amorphous SiO₂ surface bearing 4.1 OH groups per nm², reaction C4H11O2Si* + H* → C4H10 + H2O2Si* at a full inhibitor layer of butyltrihydroxysilane (bound by Si(nBu)(OH)3 + H* → SiC4H11O2* + H2O; 2.8 per nm²), supercell area of 1.45 nm²
functional: transition-state theory on HSE06-D3(BJ)//r2SCAN+rVV10
remark: r2SCAN+rVV10 missed its lab check on layers' densities and losses; a higher saddle may lie on the way; one patch of a glass that a learned potential made; the slab has a lower form; with estimated vibrations
log10 of the net rate per site in s⁻¹ at 150 °C, ignoring competing reactions: -17.3
log10 of the net rate per site in s⁻¹ at 250 °C, ignoring competing reactions: -11.5
log10 of the net rate per site in s⁻¹ at 350 °C, ignoring competing reactions: -7.6
log10 of the net rate per site in s⁻¹ at 450 °C, ignoring competing reactions: -4.8

2H-tungsten diselenide [P6₃/mmc], N substituting for Se, 2H polytype, at the measured lattice, charge -1, atom: W with 1 N at 2.02 Å and 5 Se at 2.54 to 2.55 Å, 2.0 Å from the defect
functional: PBEsol ΔSCF on r2SCAN geometries
remark: such values missed their lab check, which had only other elements
W 4f binding energy shift with respect to the pristine bulk: -0.28 eV

Ni_Se in free-standing monolayer 1T-PtSe₂
functional: r2SCAN+rVV10
remark: an unsure charge correction; such values missed their lab check
(-/2-) level relative to the valence band maximum: 2.28 eV
(-/2-) level's depth below the conduction band minimum: -0.71 eV
ε(-1/-2) − E_vac: -3.67 eV

gas-phase dissociation Ir(MeCp)(cod) → Ir(MeCp) + cod, cod: 1,5-cyclooctadiene
functional: r2SCAN-D4//ωB97X-D3(BJ)
remark: not checked against measurements
bond dissociation energy D_0: 5.29 eV

Ru(0001) with no preadsorbed species, band of the rock of CH2 bonded to C and three Ru (one mode per cell) at the reacting site before the step Et* + H* → C2H6 (earlier: C2H6 dissociates at a bond to H), simulation cell of 1.0 nm²
functional: DFT (PBEsol)
remark: not checked against measurements
out-of-plane IR intensity per cell: 0.3 km/mol

CoSi2 [Fm-3m], fluorite-type structure, under a constant hydrostatic pressure of 4 GPa, in tension along [111], other stresses relaxed, stress and strain counted from the hydrostatic state
functional: r2SCAN meta-GGA
remark: the structure may change to another form before the highest stress; past the first instability in r2SCAN
transverse strain ε⊥ orthogonal to [1-10] and the load under an applied tensile strain of 25%: -5.7 %
transverse strain ε⊥ orthogonal to [1-10] and the load under an applied tensile strain of 27.5%: -6.1 %
transverse strain ε⊥ orthogonal to [1-10] and the load under an applied tensile strain of 30%: -6.5 %
transverse strain ε⊥ orthogonal to [1-10] and the load under an applied tensile strain of 32.5%: -7.0 %
transverse strain ε⊥ orthogonal to [1-10] and the load under an applied tensile strain of 35%: -7.6 %
transverse strain ε⊥ orthogonal to [1-10] and the load under an applied tensile strain of 37.5%: -8.5 %

alpha-aluminium oxide [R-3c], O-site vacancy neighboring C substituting for Al, charge +3, atom: C with 3 O at 1.29 to 1.30 Å, part of the defect
functional: r2SCAN meta-GGA
ground-state Bader charge of C: 2.32 e

O substituting for N in a TiN(111)/monoclinic HfO₂(001)/TiN(111) stack, z = 0.8 Å from the electrode's outer plane, interface 1, 6 Ti coordination, 6.3×10¹³ cm⁻²
functional: HSE06 hybrid DFT
remark: one site in one model; the defect moves or rebonds away from this site; only its sign was checked against measurements
change in the barrier to electrons at the gate electrode (positive when the effective work function goes up): 0.09 eV